Crystal	Case	Functional	Remark	Result
a-Ga13Te32Se55	-	r2SCAN+rVV10	a learned potential made the glass	harmonic specific heat at 500 K 0.264 kJ/(kg K); harmonic specific heat at 600 K 0.265 kJ/(kg K)
Fe43Co34Ta8B15 amorphous alloy	-	DFT-r2SCAN	a learned potential made the glass	harmonic specific heat at 500 K 0.394 kJ/(kg K); harmonic specific heat at 600 K 0.400 kJ/(kg K)
a-In18Ge30Te52	-	r2SCAN+rVV10	a learned potential made the glass; its conductivities tend to be high	minimum thermal conductivity at 300 K (Cahill-Pohl model) 0.29 W/m·K; Cahill-Pohl lower limit to the thermal conductivity at high T 0.30 W/m·K; longitudinal speed of sound 2.59 km/s; transverse sound velocity 1.39 km/s
a-(SiO2)0.84(SrO)0.16	-	r2SCAN+rVV10	a learned potential made the glass	mean Born charge of O -1.66 e; mean Born charge of Si 3.18 e; mean Born charge of Sr 2.38 e
W49Zn29Al22 amorphous alloy	-	DFT-r2SCAN	a learned potential made the glass; some cells are partly ordered	ρ (Kubo-Greenwood, 300 K) 199 μΩ·cm
a-Ge10Sb8Te82	-	r2SCAN+rVV10	a learned potential made the glass; this method failed its lab check; its conductivities tend to be low	thermal conductivity at 100 K from Allen-Feldman theory 0.130 W/m·K; thermal conductivity at 150 K from Allen-Feldman theory 0.135 W/m·K; thermal conductivity at 200 K from Allen-Feldman theory 0.136 W/m·K; thermal conductivity at 250 K from Allen-Feldman theory 0.137 W/m·K; thermal conductivity at 400 K from Allen-Feldman theory 0.138 W/m·K; thermal conductivity at 500 K from Allen-Feldman theory 0.138 W/m·K
amorphous Al58Hf27Si15 oxynitride with 50% N	-	r2SCAN+rVV10	a learned potential made the glass	harmonic specific heat at 500 K 0.558 kJ/(kg K); harmonic specific heat at 600 K 0.587 kJ/(kg K)
amorphous Al62Y38 oxide	-	r2SCAN+rVV10	a learned potential made the glass	dens. 4.03 g/cm³
a-Al25Hf12.5O62.5 (at.%)	magnesium incorporated on the hafnium site (Mg(Hf)), mean over sites	DFT-HSE06	this method missed its lab check; a learned potential made the glass; only 1 of 6 sites gave a value	vertical level position in the gap measured from EV, charge change -2 to -1 0.33 eV; vertical charge transition level below the CBM, charge -2 to -1 5.18 eV
amorphous 45.5La2O3·29.9SiO2·20.9HfO2·3.7Ta2O5	-	r2SCAN+rVV10	a learned potential made the glass	dens. 6.20 g/cm³
a-(In2O3)0.379(SnO2)0.621	-	r2SCAN+rVV10	a learned potential made the glass	dens. 6.71 g/cm³
Co46Fe29Ta5B20 amorphous alloy	-	DFT-r2SCAN	a learned potential made the glass	dens. 8.71 g/cm³